Computed values

Experimentally, unstrained MgSe (zinc blende, F-43m) has a band gap of 4.05 eV (300 K). When zinc-blende magnesium selenide (+2.4% biaxial strain in the (111) plane) is calculated with DD-r2SCANH, the theoretical E<sub>g</sub>^dir is 4.253 eV.